Computed values

According to DFT (r2SCAN), a Ga atom (bonded to 4 O; 2.70 Å from the defect) at interstitial H (charge -1; as a hydroxyl; nearest metals Zn at 2.4 Å, In at 2.5 Å, In at 2.5 Å, Ga at 2.7 Å and Ga at 2.7 Å) in amorphous In-Ga-Zn oxide (In:Ga:Zn = 2:3:1) (remark: such values missed their lab check; a learned potential made the glass; metals trap two of the electrons, and in HSE06 such forms are almost never as stable as charge +1) has a nuclear quadrupole coupling constant C_Q of ⁷¹Ga of 11.6 MHz and a quadrupolar asymmetry parameter η$_Q$ of 0.64.
According to LAK on r²SCAN geometries, a Ga atom (bonded to 4 O; 2.93 Å from the defect) at an O vacancy (charge +2; the missing O was bonded to 2 Ga and 1 Zn; nearest metals Ga at 2.1 Å, Ga at 2.5 Å, Zn at 2.6 Å, Ga at 2.9 Å and Ga at 3.3 Å) in non-crystalline Ga-Zn oxide of metal composition Ga:Zn = 5:1 (remark: such values missed their lab check; a learned potential made the glass; includes a lasting rearrangement of the glass) has a nuclear quadrupole coupling constant C_Q of ⁷¹Ga of 12.9 MHz.
According to LAK on r²SCAN geometries, a Ga atom (bonded to 4 O at 1.83 to 1.92 Å) in amorphous Ga2O3 (defect-free, quenched sample 7) (remark: such values missed their lab check; a learned potential made the glass) has a nuclear quadrupole coupling constant C_Q of ⁷¹Ga of 27.8 MHz.
According to DFT (r2SCAN), a Ga atom (bonded to 4 O; 3.38 Å from the defect) at an O vacancy (charge +2; the missing O was bonded to 1 In and 2 Ga; nearest metals Ga at 2.4 Å, Ga at 2.6 Å, In at 2.6 Å, In at 3.0 Å and Ga at 3.1 Å) in non-crystalline In-Ga oxide of metal composition In:Ga = 1:5 (remark: such values missed their lab check; a learned potential made the glass; includes a lasting rearrangement of the glass) has a nuclear quadrupole coupling constant C_Q of ⁷¹Ga of -13.9 MHz and a quadrupolar asymmetry parameter η$_Q$ of 0.37.